Relaxed structures from a DFT study of Sn on Si's site at the C core of the Frank partial of vacancy type in SiC (P63mc)

They can include metastable forms and reference structures, such as a clean host or a free molecule. Learned potentials proposed many of the starting structures, and made any amorphous part.

The defect in the dipole's cell (C360Si359Sn), relaxed in r2SCAN:
720
Lattice="15.9459 -19.0004 0.0069 16.0182 19.0004 0.1043 0 0 12.3107" pbc="T T T"
Si 19.473 -8.435 0.049
C 21.251 -8.997 0.052
C 14.198 -6.493 0.05
C 19.482 -6.547 0.072
Si 15.984 -5.932 0.069
Si 21.237 -5.867 0.075
C 16.036 -4.06 0.105
C 21.256 -4 0.095
C 10.713 -3.677 0.069
Si 12.607 -3.382 0.101
Si 17.802 -3.438 0.111
C 8.963 2.886 0.115
Si 21.25 3.99 0.147
C 10.688 5.604 0.118
Si 7.115 5.749 0.066
C 16.011 5.93 0.124
C 21.276 5.851 0.107
Si 12.457 6.376 0.12
Si 17.771 6.571 0.116
C 7.125 7.656 0.065
C 12.467 8.254 0.097
C 17.768 8.463 0.091
Si 10.659 8.682 0.087
Si 15.991 9.079 0.091
C 10.662 10.563 0.065
C 12.944 -1.595 0.178
C 17.89 -1.566 0.151
Sn 11.012 -0.981 0.247
Si 16.153 -0.939 0.161
Si 21.366 -0.914 0.152
C 16.13 0.927 0.194
Si 14.392 1.549 0.209
Si 19.543 1.55 0.223
C 14.294 3.41 0.165
C 19.494 3.421 0.157
Si 10.735 3.739 0.158
Si 16.033 4.056 0.154
C 21.28 0.915 0.305
C 11.01 1.051 0.304
Si 9.192 1.049 0.395
Si 6.332 0.235 1.226
C 4.476 -0.358 1.342
C 25.259 0.462 1.345
C 7.968 -3.335 1.401
C 2.619 -2.903 1.443
Si 4.445 -2.307 1.417
Si 0.783 0.324 1.423
C 16.778 -16.753 1.467
C 18.615 -14.201 1.519
C 13.231 -14.037 1.499
Si 15.03 -13.488 1.512
Si 20.404 -13.518 1.547
C 15.041 -11.57 1.542
C 9.729 -11.097 1.517
Si 13.285 -10.823 1.536
C 7.942 -8.386 1.5
Si 11.512 -8.146 1.537
C 6.153 -5.682 1.475
Si 7.956 -5.234 1.459
Si 24.233 -1.104 1.539
C 30.888 -0.306 1.535
Si 27.184 0.533 1.477
C 6.338 2.288 1.48
Si 2.66 2.877 1.468
C 20.4 -11.588 1.574
Si 18.607 -10.997 1.561
C 18.598 -9.097 1.581
C 13.265 -8.931 1.555
C 23.924 -8.747 1.601
Si 16.83 -8.459 1.577
Si 22.118 -8.306 1.596
C 16.846 -6.569 1.605
C 22.118 -6.438 1.611
C 11.52 -6.263 1.556
Si 18.612 -5.938 1.615
Si 13.346 -5.847 1.6
Si 23.866 -5.712 1.601
C 18.651 -4.065 1.644
C 23.846 -3.891 1.598
Si 20.402 -3.405 1.643
Si 25.499 -2.978 1.592
C 29.107 -2.933 1.565
C 27.364 2.522 1.561
Si 29.185 3.027 1.574
Si 8.027 3.317 1.634
Si 23.878 3.801 1.577
C 8.025 5.226 1.62
C 23.932 5.648 1.588
Si 25.753 6.005 1.6
Si 9.776 6.099 1.647
Si 20.415 6.508 1.644
C 9.796 7.983 1.629
Si 7.981 8.375 1.606
C 15.124 8.424 1.635
C 20.416 8.39 1.622
Si 23.993 8.724 1.608
Si 13.329 8.942 1.631
Si 18.654 9.077 1.626
C 13.318 10.841 1.608
C 18.638 10.975 1.606
Si 11.509 11.298 1.602
Si 22.195 11.411 1.602
Si 16.855 11.633 1.604
C 11.495 13.213 1.589
C 16.836 13.555 1.582
Si 13.215 14.088 1.58
Si 18.632 14.173 1.576
Si 14.967 16.755 1.553
C 13.414 -4.007 1.655
Si 15.198 -3.422 1.658
Si 9.771 -3.03 1.658
C 15.332 -1.559 1.722
C 20.501 -1.545 1.685
Si 13.616 -0.924 1.744
Si 18.743 -0.938 1.697
Si 16.963 1.561 1.733
C 11.688 3.344 1.723
C 16.898 3.437 1.697
C 22.093 3.36 1.691
Si 13.416 3.998 1.701
Si 18.643 4.055 1.692
C 13.375 5.847 1.664
C 18.641 5.931 1.659
Si 15.127 6.539 1.659
C 13.569 0.921 1.757
C 18.701 0.926 1.753
Si 11.831 1.53 1.823
Si 22.17 1.515 1.883
C 9.812 -1.218 1.989
C 8.716 -0.067 2.088
C 7.239 -0.546 2.629
Si 24.479 1.276 2.831
Si 7.164 -2.506 2.901
Si 3.556 0.305 2.917
C 14.038 -16.691 3.003
Si 15.87 -16.098 3.012
C 15.911 -14.173 3.046
Si 12.381 -13.297 3.043
Si 8.844 -7.849 3.04
C 8.829 -5.949 3.017
Si 5.305 -4.949 3.007
C 5.333 -3.006 2.967
C 1.71 -0.325 2.953
C 28.057 -0.269 3.039
C 3.58 2.237 2.999
Si 5.398 2.909 3.027
Si 17.711 -13.557 3.061
C 17.716 -11.638 3.093
C 12.382 -11.383 3.07
Si 15.942 -10.971 3.087
Si 21.263 -10.885 3.122
Si 10.636 -10.568 3.059
C 15.937 -9.077 3.109
C 21.251 -8.997 3.129
C 10.599 -8.676 3.07
Si 14.18 -8.372 3.103
Si 19.473 -8.436 3.127
Si 24.797 -8.041 3.141
C 14.201 -6.497 3.134
C 24.8 -6.17 3.138
Si 15.986 -5.935 3.149
Si 10.661 -5.578 3.098
Si 26.521 -5.269 3.134
Si 22.994 -3.317 3.136
C 26.494 -3.339 3.128
Si 28.156 -2.334 3.099
C 23.161 -1.421 3.111
Si 29.957 0.356 3.071
C 24.698 3.094 3.094
Si 26.543 3.326 3.111
C 5.38 4.872 3.08
C 26.6 5.249 3.135
Si 7.114 5.75 3.146
Si 23.074 6.331 3.139
C 7.125 7.657 3.143
C 23.076 8.205 3.145
C 10.662 10.563 3.143
C 21.3 10.845 3.144
C 15.972 10.982 3.147
Si 14.172 11.552 3.143
Si 19.534 11.586 3.141
C 14.144 13.494 3.122
C 19.522 13.505 3.119
Si 15.924 14.188 3.118
C 15.898 16.117 3.095
Si 17.72 16.75 3.083
C 19.482 -6.548 3.15
Si 21.237 -5.867 3.153
C 16.041 -4.065 3.189
C 21.257 -4 3.173
C 10.711 -3.716 3.156
Si 17.804 -3.44 3.192
Si 12.551 -3.342 3.182
C 17.897 -1.567 3.238
Si 21.366 -0.914 3.23
C 8.987 2.875 3.198
C 14.299 3.41 3.243
C 19.495 3.422 3.235
Si 10.734 3.759 3.239
Si 21.25 3.991 3.225
Si 16.036 4.056 3.233
C 10.686 5.614 3.198
C 16.012 5.93 3.202
C 21.276 5.852 3.185
Si 12.458 6.378 3.198
Si 17.771 6.571 3.194
C 12.468 8.255 3.175
C 17.768 8.463 3.169
Si 10.659 8.682 3.165
Si 21.319 8.956 3.157
Si 15.991 9.079 3.169
C 12.69 -1.513 3.256
Si 16.164 -0.935 3.254
C 16.133 0.93 3.275
Si 14.395 1.55 3.287
Si 19.544 1.551 3.302
Si 10.973 -0.869 3.366
C 11.036 0.92 3.377
C 21.28 0.916 3.383
Si 9.213 1.037 3.488
Si 6.339 0.231 4.304
C 4.481 -0.358 4.424
C 25.259 0.462 4.422
C 16.778 -16.753 4.545
Si 7.967 -5.221 4.538
C 7.996 -3.312 4.482
C 2.62 -2.902 4.521
Si 4.448 -2.306 4.495
Si 0.783 0.324 4.501
Si 2.66 2.877 4.546
C 18.615 -14.201 4.597
C 13.231 -14.037 4.577
Si 15.03 -13.489 4.589
Si 20.404 -13.518 4.625
C 15.041 -11.571 4.62
C 9.73 -11.097 4.595
Si 18.607 -10.998 4.639
Si 13.285 -10.824 4.614
C 13.265 -8.933 4.633
C 7.943 -8.385 4.578
Si 11.514 -8.149 4.617
C 11.521 -6.268 4.636
C 6.162 -5.673 4.553
C 29.107 -2.933 4.643
Si 24.234 -1.104 4.616
C 30.888 -0.306 4.613
Si 27.185 0.533 4.555
C 6.344 2.287 4.557
C 27.364 2.522 4.639
Si 14.967 16.755 4.631
C 20.4 -11.589 4.652
C 18.598 -9.098 4.659
C 23.924 -8.746 4.678
Si 16.831 -8.46 4.656
Si 22.118 -8.306 4.673
C 16.848 -6.571 4.684
C 22.119 -6.438 4.688
Si 18.613 -5.939 4.693
Si 13.342 -5.834 4.671
Si 23.866 -5.712 4.678
C 18.653 -4.066 4.723
C 13.401 -3.984 4.717
C 23.847 -3.891 4.675
Si 15.188 -3.42 4.729
Si 20.403 -3.405 4.722
Si 9.816 -3.007 4.697
Si 25.499 -2.978 4.669
Si 29.185 3.027 4.651
Si 8.035 3.313 4.711
Si 23.878 3.802 4.655
C 8.026 5.222 4.697
C 23.933 5.648 4.666
C 13.373 5.842 4.741
C 18.642 5.932 4.736
Si 25.753 6.005 4.678
Si 9.774 6.102 4.727
Si 15.126 6.537 4.737
Si 20.415 6.509 4.721
C 9.795 7.985 4.708
Si 7.98 8.376 4.684
C 15.123 8.423 4.712
C 20.416 8.391 4.7
Si 23.993 8.725 4.686
Si 13.328 8.942 4.709
Si 18.654 9.077 4.703
C 13.318 10.841 4.686
C 18.639 10.976 4.684
Si 11.509 11.298 4.679
Si 22.2 11.416 4.679
Si 16.855 11.633 4.682
C 11.495 13.213 4.667
C 16.837 13.556 4.66
Si 13.215 14.088 4.658
Si 18.633 14.173 4.653
C 15.285 -1.555 4.777
C 20.503 -1.545 4.765
Si 13.556 -0.916 4.801
Si 18.747 -0.937 4.777
C 13.57 0.927 4.834
C 18.703 0.928 4.832
Si 16.965 1.564 4.812
C 11.681 3.326 4.786
C 16.9 3.439 4.776
C 22.094 3.36 4.768
Si 13.413 3.991 4.776
Si 18.644 4.056 4.77
C 9.953 -1.179 4.918
Si 11.829 1.512 4.888
Si 22.171 1.516 4.96
C 8.761 -0.066 5.133
C 7.276 -0.554 5.691
Si 24.479 1.276 5.908
C 5.341 -3.002 6.044
Si 7.175 -2.506 5.977
C 1.711 -0.325 6.03
Si 3.558 0.305 5.995
C 14.038 -16.691 6.081
Si 15.87 -16.098 6.09
C 15.911 -14.173 6.124
Si 17.71 -13.557 6.139
Si 12.381 -13.297 6.121
C 12.382 -11.385 6.148
Si 10.636 -10.568 6.137
C 10.599 -8.677 6.148
Si 8.845 -7.848 6.117
C 8.832 -5.948 6.095
Si 5.309 -4.946 6.084
C 28.057 -0.269 6.116
Si 29.956 0.356 6.149
C 3.582 2.237 6.076
Si 5.4 2.909 6.104
C 17.716 -11.638 6.17
Si 15.941 -10.971 6.164
Si 21.263 -10.885 6.199
C 15.935 -9.076 6.186
C 21.252 -8.997 6.207
Si 14.178 -8.368 6.179
Si 19.474 -8.436 6.204
Si 24.798 -8.041 6.218
C 14.198 -6.49 6.206
C 19.484 -6.549 6.228
C 24.8 -6.17 6.216
Si 15.985 -5.932 6.224
Si 21.238 -5.867 6.23
Si 10.661 -5.573 6.173
Si 26.521 -5.269 6.212
C 10.712 -3.71 6.223
Si 22.996 -3.317 6.214
C 26.493 -3.339 6.206
Si 28.156 -2.333 6.177
C 23.164 -1.421 6.188
C 24.698 3.094 6.172
Si 26.543 3.326 6.188
C 5.38 4.872 6.157
C 26.6 5.249 6.212
Si 7.114 5.749 6.222
Si 23.074 6.331 6.216
C 7.125 7.656 6.22
C 23.076 8.205 6.223
C 17.767 8.463 6.246
Si 10.659 8.683 6.243
Si 21.32 8.957 6.233
Si 15.99 9.078 6.247
C 10.662 10.564 6.221
C 21.302 10.848 6.221
C 15.972 10.982 6.224
Si 14.173 11.552 6.22
Si 19.535 11.587 6.219
C 14.144 13.494 6.2
C 19.525 13.507 6.196
Si 15.925 14.188 6.195
C 15.898 16.117 6.173
Si 17.721 16.751 6.161
C 16.035 -4.061 6.261
C 21.259 -4.001 6.25
Si 17.8 -3.439 6.266
Si 12.551 -3.336 6.26
C 17.88 -1.565 6.306
C 12.697 -1.51 6.342
Si 16.139 -0.936 6.317
Si 21.37 -0.914 6.307
C 16.129 0.93 6.35
C 8.988 2.868 6.275
C 14.297 3.41 6.319
C 19.496 3.423 6.313
Si 10.734 3.749 6.312
Si 21.251 3.991 6.303
Si 16.035 4.057 6.31
C 10.687 5.608 6.272
C 16.011 5.93 6.28
C 21.277 5.852 6.262
Si 12.457 6.376 6.275
Si 17.771 6.571 6.271
C 12.467 8.254 6.253
Si 10.988 -0.861 6.399
Si 14.392 1.55 6.364
Si 19.546 1.553 6.379
C 11.047 0.927 6.453
C 21.282 0.916 6.46
Si 9.224 1.028 6.558
Si 6.352 0.23 7.378
C 4.487 -0.357 7.499
C 25.259 0.462 7.5
C 16.778 -16.753 7.623
C 6.162 -5.674 7.631
Si 7.968 -5.223 7.617
C 7.997 -3.316 7.56
C 2.622 -2.901 7.597
Si 4.45 -2.305 7.571
Si 0.783 0.324 7.578
Si 27.184 0.533 7.633
C 6.346 2.287 7.634
Si 2.66 2.878 7.623
C 18.615 -14.2 7.674
C 13.231 -14.037 7.655
Si 15.03 -13.489 7.667
Si 20.403 -13.518 7.702
C 15.04 -11.571 7.697
C 20.4 -11.588 7.729
C 9.73 -11.097 7.673
Si 18.607 -10.997 7.717
Si 13.284 -10.824 7.69
C 18.598 -9.098 7.736
C 13.264 -8.933 7.709
Si 16.831 -8.459 7.732
C 7.943 -8.386 7.655
Si 11.513 -8.148 7.693
C 11.52 -6.267 7.712
Si 13.341 -5.833 7.747
Si 25.499 -2.978 7.748
C 29.107 -2.933 7.721
Si 24.234 -1.104 7.695
C 30.887 -0.306 7.691
C 27.364 2.522 7.717
Si 29.185 3.027 7.729
Si 23.878 3.802 7.732
C 23.933 5.648 7.743
C 11.495 13.213 7.744
C 16.837 13.556 7.737
Si 13.215 14.088 7.736
Si 18.634 14.174 7.73
Si 14.967 16.755 7.708
C 23.924 -8.747 7.756
Si 22.118 -8.306 7.751
C 16.848 -6.571 7.758
C 22.119 -6.438 7.766
Si 18.613 -5.939 7.769
Si 23.866 -5.712 7.756
C 18.654 -4.066 7.796
C 13.4 -3.983 7.794
C 23.847 -3.891 7.753
Si 15.187 -3.419 7.805
Si 20.403 -3.405 7.796
Si 9.817 -3.008 7.757
C 20.503 -1.545 7.836
Si 18.746 -0.937 7.845
Si 8.035 3.313 7.786
C 22.094 3.361 7.846
Si 18.644 4.056 7.847
C 8.026 5.222 7.772
C 13.373 5.843 7.819
C 18.642 5.932 7.814
Si 25.753 6.005 7.756
Si 9.775 6.101 7.802
Si 15.126 6.537 7.814
Si 20.415 6.509 7.798
C 9.795 7.984 7.784
Si 7.98 8.376 7.761
C 15.123 8.423 7.79
C 20.416 8.391 7.776
Si 23.993 8.725 7.763
Si 13.328 8.942 7.787
Si 18.654 9.077 7.78
C 13.318 10.841 7.763
C 18.639 10.976 7.761
Si 11.509 11.298 7.757
Si 22.2 11.416 7.757
Si 16.855 11.633 7.759
C 15.284 -1.554 7.854
C 9.952 -1.177 7.931
Si 13.554 -0.916 7.881
C 13.571 0.927 7.914
C 18.702 0.928 7.906
Si 16.964 1.564 7.887
C 11.682 3.328 7.862
C 16.899 3.44 7.851
Si 13.413 3.992 7.853
Si 11.831 1.515 7.967
Si 22.171 1.516 8.038
C 8.763 -0.069 8.2
C 7.279 -0.565 8.764
Si 24.479 1.276 8.986
C 5.336 -3.005 9.12
Si 7.17 -2.515 9.053
C 1.711 -0.325 9.107
Si 3.559 0.306 9.07
C 14.038 -16.691 9.158
Si 15.87 -16.098 9.167
C 15.911 -14.173 9.201
Si 17.711 -13.557 9.217
Si 12.381 -13.297 9.199
C 17.716 -11.638 9.248
C 12.382 -11.383 9.225
Si 15.942 -10.971 9.242
Si 10.636 -10.568 9.215
C 10.599 -8.676 9.226
Si 8.844 -7.85 9.194
C 8.828 -5.952 9.174
Si 10.658 -5.575 9.248
Si 5.306 -4.95 9.162
C 28.056 -0.269 9.194
Si 29.956 0.356 9.226
C 3.581 2.238 9.152
Si 5.399 2.909 9.18
C 24.698 3.094 9.25
C 5.38 4.873 9.234
C 15.898 16.117 9.25
Si 17.721 16.751 9.238
Si 21.263 -10.884 9.276
C 15.936 -9.077 9.263
C 21.251 -8.996 9.285
Si 14.179 -8.371 9.254
Si 19.473 -8.436 9.282
Si 24.798 -8.041 9.296
C 14.201 -6.496 9.278
C 19.482 -6.548 9.305
C 24.8 -6.17 9.294
Si 15.986 -5.934 9.299
Si 21.237 -5.867 9.308
Si 26.521 -5.269 9.29
C 16.041 -4.064 9.333
C 21.257 -4 9.328
C 10.704 -3.711 9.294
Si 17.804 -3.439 9.34
Si 12.547 -3.338 9.338
Si 22.994 -3.317 9.291
C 26.494 -3.339 9.284
Si 28.156 -2.334 9.255
C 23.161 -1.42 9.265
Si 26.543 3.326 9.266
C 26.6 5.249 9.29
C 10.687 5.611 9.348
Si 7.114 5.751 9.297
C 21.276 5.852 9.339
Si 23.074 6.331 9.294
Si 17.771 6.571 9.349
C 7.125 7.657 9.296
C 23.076 8.205 9.301
C 12.468 8.255 9.33
C 17.768 8.463 9.324
Si 10.659 8.682 9.32
Si 21.319 8.955 9.31
Si 15.991 9.079 9.324
C 10.662 10.563 9.298
C 21.3 10.844 9.297
C 15.972 10.982 9.302
Si 14.173 11.552 9.298
Si 19.535 11.586 9.296
C 14.144 13.494 9.277
C 19.523 13.506 9.273
Si 15.925 14.188 9.272
C 17.897 -1.566 9.375
C 12.685 -1.511 9.425
Si 10.963 -0.861 9.435
Si 16.163 -0.934 9.38
Si 21.366 -0.914 9.384
C 16.132 0.931 9.425
Si 14.394 1.552 9.442
C 8.986 2.874 9.35
C 14.297 3.411 9.397
C 19.495 3.422 9.39
Si 10.734 3.755 9.385
Si 21.25 3.991 9.38
Si 16.035 4.057 9.387
C 16.011 5.93 9.357
Si 12.458 6.377 9.353
C 11.04 0.927 9.529
C 21.28 0.916 9.538
Si 19.544 1.551 9.456
Si 9.214 1.035 9.625
Si 6.349 0.233 10.453
C 7.965 -3.345 10.639
Si 4.447 -2.305 10.648
C 4.483 -0.357 10.574
C 25.259 0.462 10.578
C 16.778 -16.753 10.7
C 13.231 -14.037 10.732
Si 15.03 -13.488 10.745
C 7.942 -8.386 10.734
C 6.151 -5.685 10.709
Si 7.954 -5.239 10.695
C 2.62 -2.902 10.675
Si 0.783 0.324 10.655
Si 27.184 0.533 10.711
C 6.341 2.288 10.71
Si 2.66 2.878 10.7
C 18.615 -14.201 10.752
Si 20.404 -13.518 10.78
C 15.04 -11.57 10.775
C 20.4 -11.588 10.806
C 9.729 -11.097 10.751
Si 18.607 -10.997 10.794
Si 13.285 -10.823 10.768
C 18.598 -9.097 10.814
C 13.265 -8.93 10.787
C 23.924 -8.747 10.834
Si 16.83 -8.459 10.81
Si 22.118 -8.306 10.829
Si 11.512 -8.146 10.772
C 16.846 -6.569 10.837
C 22.118 -6.438 10.844
C 11.52 -6.262 10.789
Si 18.612 -5.938 10.847
Si 13.346 -5.846 10.817
Si 23.866 -5.712 10.834
C 23.846 -3.891 10.831
Si 9.776 -3.025 10.808
Si 25.499 -2.978 10.825
C 29.107 -2.933 10.798
Si 24.233 -1.104 10.772
C 30.887 -0.306 10.768
C 27.364 2.522 10.794
Si 29.185 3.027 10.807
Si 23.878 3.801 10.81
C 8.025 5.226 10.848
C 23.932 5.648 10.821
Si 25.753 6.005 10.834
Si 7.981 8.374 10.839
Si 23.993 8.724 10.841
C 13.318 10.841 10.841
C 18.638 10.975 10.839
Si 11.509 11.298 10.835
Si 22.194 11.41 10.835
Si 16.855 11.633 10.836
C 11.495 13.213 10.822
C 16.836 13.555 10.815
Si 13.215 14.088 10.813
Si 18.633 14.173 10.808
Si 14.967 16.755 10.786
C 18.651 -4.065 10.875
C 13.414 -4.005 10.854
Si 15.199 -3.421 10.875
Si 20.402 -3.405 10.875
C 15.33 -1.557 10.906
C 20.501 -1.545 10.916
C 9.814 -1.192 10.874
Si 13.614 -0.92 10.929
Si 18.743 -0.938 10.925
Si 8.027 3.318 10.86
C 11.684 3.337 10.931
C 16.898 3.438 10.93
C 22.093 3.36 10.924
Si 13.413 3.996 10.929
Si 18.643 4.055 10.925
C 13.374 5.845 10.897
C 18.641 5.931 10.892
Si 9.776 6.099 10.881
Si 15.127 6.538 10.892
Si 20.415 6.508 10.876
C 9.796 7.983 10.862
C 15.123 8.424 10.868
C 20.416 8.39 10.854
Si 13.329 8.941 10.865
Si 18.654 9.077 10.858
C 13.569 0.924 10.991
C 18.701 0.927 10.985
Si 11.829 1.526 11.038
Si 16.963 1.561 10.965
Si 22.17 1.515 11.116
C 8.725 -0.053 11.262
C 7.255 -0.558 11.849
Si 7.162 -2.52 12.13
Si 3.556 0.305 12.146
Si 24.479 1.276 12.064
C 14.038 -16.691 12.236
Si 15.87 -16.098 12.245
Si 5.303 -4.952 12.239
C 5.331 -3.006 12.199
C 1.71 -0.325 12.184
C 3.58 2.237 12.231
C 15.911 -14.173 12.279
Si 17.711 -13.557 12.294
Si 12.381 -13.297 12.276
C 17.716 -11.638 12.326
C 12.382 -11.383 12.303
Si 15.942 -10.971 12.319
Si 10.636 -10.568 12.293
C 15.936 -9.076 12.341
C 10.599 -8.677 12.303
Si 14.179 -8.37 12.334
Si 8.847 -7.849 12.273
C 8.833 -5.947 12.251
Si 10.662 -5.56 12.328
Si 28.156 -2.334 12.332
C 23.161 -1.421 12.343
C 28.057 -0.269 12.272
Si 29.956 0.356 12.304
Si 5.398 2.91 12.258
C 24.698 3.094 12.327
Si 26.543 3.326 12.344
C 5.38 4.873 12.312
C 15.898 16.117 12.328
Si 17.72 16.75 12.315
Si 21.263 -10.885 12.354
Si 24.797 -8.041 12.374
C 24.799 -6.17 12.372
Si 26.52 -5.269 12.367
Si 22.994 -3.317 12.369
C 26.493 -3.339 12.361
C 26.6 5.249 12.368
Si 23.074 6.33 12.372
C 23.075 8.204 12.378
Si 21.319 8.954 12.389
C 21.299 10.842 12.377
C 15.972 10.982 12.38
Si 14.173 11.552 12.375
Si 19.533 11.585 12.374
C 14.144 13.494 12.355
C 19.52 13.505 12.352
Si 15.924 14.188 12.35
